Q: What does DFT (r2SCAN) give for GeN (P-1)?
A: The density is 5.29 g/cm³, the energy above competing phases is 90 meV/atom and the cohesive energy is 4.39 eV/atom.

Task: estimate the r2SCAN+rVV10 result for IrZn2Sb (Cmcm).
Answer: computed band gap 0.00 eV

Q: What does a fit to the RPA's screening (on r2SCAN's bands) give for LiErO2 (I41/amd)?
A: The inverse range of the screening is 1.37 Å⁻¹.

Q: What does DFT (r2SCAN) give for monoclinic silver orthovanadate (C2/c, no. 15)?
A: The formation energy is -1.26 eV/atom.

Task: estimate the DFT (r2SCAN) result for Ta2Ir5Si (P-62m).
Answer: formation energy -0.72 eV/atom

Task: estimate the DFT (PBEsol) result for hexagonal CoNb8N9 (P-6m2, no. 187).
Answer: largest atomic moment 1.07 μB, magnetisation 0.00 T, size of the spin polarisation at Fermi level 0.00 % and lead of parallel spins over the best other order -7 meV per magnetic atom

Q: What does DFT (r2SCAN) give for orthorhombic Cr5B2 (Cmmm, no. 65)?
A: The volume is 10.2 Å³/atom.

Task: estimate the r2SCAN+rVV10 result for monoclinic InC (Pc, no. 7).
Answer: density 6.02 g/cm³, energy above competing phases 15 meV/atom, cohesive energy 5.16 eV/atom and states at Fermi level 0.22 per eV per atom

Q: What does DFT (r2SCAN) give for tetragonal iron dioxide (I-42d, no. 122)?
A: The density is 3.28 g/cm³, the energy above competing phases is 245 meV/atom and the cohesive energy is 4.61 eV/atom.

Q: What does DFT (r2SCAN) give for monoclinic Ta3Ni2Ga (C2/m, no. 12)?
A: The volume is 14.6 Å³/atom.

Task: estimate the DFT (r2SCAN) result for orthorhombic Y3InN4 (Pmn2_1, no. 31).
Answer: net magnetic moment 0.00 μB/atom

Task: estimate the r2SCAN+rVV10 result for InAl4As5 (I-4).
Answer: volume 23.6 Å³/atom

Task: estimate the DFT (r2SCAN) result for rhombohedral MgTi4Mn2(02-27) surface (R-3m, no. 166).
Answer: work function 3.39 eV

Task: estimate the r2SCAN+rVV10 result for R-niobia.
Answer: net magnetic moment 0.00 μB/atom

Task: estimate the r2SCAN+rVV10 result for Mn2GeTaSe6 (P3).
Answer: formation energy -0.70 eV/atom

Task: estimate the DFT (r2SCAN) result for InPaO4 (P4122).
Answer: computed band gap 3.42 eV